crystal; space group; system; method; remark; result; lab value
hexagonal trilithium phosphide; -; -; rSCAN; -; directional harmonic mean hole mass ⟨1/mh*⟩⁻¹ 0.661 m0; -
c-boron nitride; -; (111) in-plane biaxial strain of -2%; LDA; -; "directional harmonic mean hole mass ⟨1/mh*⟩⁻¹ 0.534 m0; elastic strain energy 17.87 meV atom⁻¹; mean in-plane stress σ∥ (positive = tensile) -24.43 GPa"; -
wurtzite germanium carbide; #186; -; WC; -; directional harmonic mean hole mass ⟨1/mh*⟩⁻¹ 0.453 m0; -
rock-salt zinc monoxide; #225; -; r2SCAN; -; directional harmonic mean hole mass ⟨1/mh*⟩⁻¹ 0.784 m0; ZnO (P63mc): hole mass = 0.59 m_e (overall value)
AlBP₂; #160; -; PBEsol; -; "directional harmonic mean hole mass ⟨1/mh*⟩⁻¹ 0.347 m0; arithmetic mean of the Voigt and Reuss shear moduli 71.77 GPa; modulus of elasticity (Hill average) 176.3 GPa; stiffness matrix element C11 197.4 GPa; stiffness matrix element C12 48.28 GPa"; -
cadmium(II) telluride; -; pressure: 2 GPa; r2SCAN+rVV10; -; directional harmonic mean hole mass ⟨1/mh*⟩⁻¹ 0.208 m0; CdTe (F-43m) at ambient pressure: hole mass = 0.72 m_e
zinc-blende cadmium(II) selenide; -; ε_[001] = -2.4%, uniaxial; LDA; -; "directional harmonic mean hole mass ⟨1/mh*⟩⁻¹ 0.127 m0; elastic strain energy 1.236 meV atom⁻¹; uniaxial tensile stress (negative in compression) -0.570 GPa"; unstrained CdSe (P63mc): hole mass = 0.6 m_e
AlBN2; P-4m2; +2% biaxial strain in the (110) plane; PBE; -; directional harmonic mean hole mass ⟨1/mh*⟩⁻¹ 0.691 m0; -
stishovite (silicon(IV) oxide); #136; pressure: 8 GPa; PBE; -; directional harmonic mean hole mass ⟨1/mh*⟩⁻¹ 1.250 m0; -
K₄Cl₃F; #221; -; PBE; doubtful; directional harmonic mean hole mass ⟨1/mh*⟩⁻¹ 5.927 m0; -
ordered Cd₀.₅Zn₀.₅Se; #115; -; WC; -; directional harmonic mean hole mass ⟨1/mh*⟩⁻¹ 0.160 m0; -
wurtzite AlN; P63mc; -0.5% biaxial strain in the (10-10) plane; PBEsol; -; "directional harmonic mean hole mass ⟨1/mh*⟩⁻¹ 0.654 m0; arithmetic mean of the Voigt and Reuss shear moduli 119.1 GPa; modulus of elasticity (Hill average) 299.9 GPa; elastic strain energy 0.678 meV atom⁻¹; mean in-plane stress σ∥ (positive = tensile) -2.005 GPa"; "unstrained AlN (P63mc): shear modulus = 127 GPa (typical polycrystalline ceramic, density 3.23 g/cm3); unstrained AlN (hexagonal, P63mc): Young's modulus = 308 GPa (ceramic)"